Simulation summary

Boltzmann equation in PET-MAD, on a structure that the potential relaxed and DFT didn't predicts that MgIn2P2 [P6_3/mmc] (temperature: 300) has a κ_C/(κ_P + κ_C) at 300 K (phonon BTE, ML potential) of 5.72 %, a fraction of the scattering of heat-carrying phonons arising from four-phonon (4ph) processes at 300 K in a Boltzmann transport calculation with a machine learning interatomic potential (MLIP) of 7.2 %, a phonon mean free path at 50% cumulative lattice thermal conductivity at 300 K (BTE, machine-learning potential) of 30.1 nm, a lattice thermal conductivity along the a axis at 300 K from the Boltzmann transport equation with a machine learning interatomic potential of 3.00 W/mK, a phononic thermal conductivity κ_ph parallel to the crystallographic b axis at 300 K from the BTE with a machine learning potential (MLP) of 3.00 W/mK and a c-axis lattice thermal conductivity at 300 K from the Boltzmann transport equation with a machine-learned potential of 3.70 W/mK.
DFT (r2SCAN) predicts that Mg2SnN [Pbcm] has a v_F (rms) of 9.71 10⁵ m/s, a ħω_p,a of 5.85 eV, a plasma frequency along the b axis of 6.85 eV and an intraband plasma frequency for c-axis polarisation of 1.58 eV.
hybrid DFT (HSE06) predicts that Pb4HfTi3O12 [I4mm] has a V/N of 13.6 Å^3/atom.
PBEsol, from the optical spectrum predicts that Hf7C5Cl4 [P-3m1] (wavelength: 555, thickness: 200) has a plasma frequency of the Drude term of 2.68 eV.